Calculated properties

r2SCAN run on zircon-type HfSiO4, defect pair of silicon-site boron and hafnium-site yttrium, in its lowest form at each charge (remark: not checked against measurements) finished: transition level above valence band (0/-1) = 0.45 eV, pressure coefficient of the transition level's height above the valence band (0/-1) = -16 meV/GPa, pressure coefficient of the transition level's depth below the conduction band (0/-1) = 41 meV/GPa
HISS run on cubic Y2O3 (Ia-3), yttrium-site antimony, on the Y site with 6 O neighbours at a mean 2.28 Å, net spin 0 μB at charge 0 and 1 μB at charge -1, in a metastable form at charge 0 (remark: one charge is never the lowest (negative U); this method missed its lab check) finished: transition level above valence band (0/-1) = 5.19 eV, transition level below conduction band (0/-1) = 1.23 eV
HISS run on m-HfO2, nickel at an interstitial site, net spin 0 μB at charge +2 and 1 μB at charge +1 (remark: this method missed its lab check) finished: transition level above valence band (+2/+1) = 3.22 eV, transition level below conduction band (+2/+1) = 3.35 eV
DD-RSH-CAM run on HfZrO4 (P-1), As on O's site, an ordered alloy, on the 2i site with 1 Hf + 2 Zr + 1 O neighbours at a mean 2.20 Å (remark: the carriers may be the host's own; a charge may not be stable; this method missed its lab check) finished: transition level above valence band (-1/-3) = 6.18 eV, transition level below conduction band (-1/-3) = 0.35 eV
DD-r2SCAN run on 4H-SiC, defect pair of a silicon antisite on the carbon site and hydrogen at an interstitial site, on the hexagonal site of C, net spin 1 μB at charge 0 and 0 μB at charge -1, in a metastable form at charge -1 (remark: one charge is never the lowest (negative U)) finished: transition level above valence band (0/-1) = 1.93 eV, transition level below conduction band (0/-1) = 1.57 eV
r2SCAN run on alpha-Al2O3, nitrogen at an interstitial site, net spin 1 μB at charge 0 and 0 μB at charge -1, in a metastable form at charge -1 (remark: this method missed its lab check) finished: transition level above valence band (0/-1) = 3.19 eV, transition level below conduction band (0/-1) = 3.96 eV
DD-RSH-CAM run on InAl3As4 (P-43m), oxygen at an interstitial site, an ordered alloy (remark: a lower state may be missing; a charge may not be stable; this method missed its lab check) finished: transition level above valence band (+2/0) = 0.03 eV, transition level below conduction band (+2/0) = 2.22 eV
HSE06 run on Ga adatom on a freestanding 2H-WSe2 monolayer (remark: such values missed their lab check) finished: transition level above valence band (+1/0) = 1.53 eV, transition level below conduction band (+1/0) = 0.55 eV, transition level relative to the vacuum level (+1/0) = -3.95 eV, transition level above valence band (0/-1) = 2.28 eV, transition level below conduction band (0/-1) = -0.20 eV, transition level relative to the vacuum level (0/-1) = -3.20 eV
HSE06 run on galena (PbS), molybdenum at an interstitial site (remark: a lower state may be missing; spin-orbit coupling matters here, and is left out; less sure for a partly filled d or f shell; this method missed its lab check) finished: transition level above valence band (+4/+3) = 0.33 eV, transition level below conduction band (+4/+3) = 0.48 eV
G₀W₀@r2SCAN + r2SCAN relaxation energies run on B4C (Cm), platinum at an interstitial site (remark: a lower state may be missing; spin-orbit coupling matters here, and is left out; less sure for a partly filled d or f shell; an unsure finite-size correction; the host's gap may be too narrow; not converged with the cell's size; not checked against measurements) finished: transition level above valence band (+2/+1) = 0.43 eV
r2SCAN run on diamond cubic Si (Fd-3m), Ga on Si's site next to S on Si's site, net spin 0 μB at charge +1 and 1 μB at charge 0 (remark: this method missed its lab check) finished: transition level above valence band (+1/0) = 0.63 eV, transition level below conduction band (+1/0) = 0.14 eV
HISS run on rutile TiO2 (P42/mnm), Re on Ti's site, net spin 2 μB at charge +1 and 3 μB at charge 0, in a metastable form at charge +1 (remark: depends on the cell's size; this method missed its lab check) finished: transition level above valence band (+1/0) = 2.68 eV, transition level below conduction band (+1/0) = 1.47 eV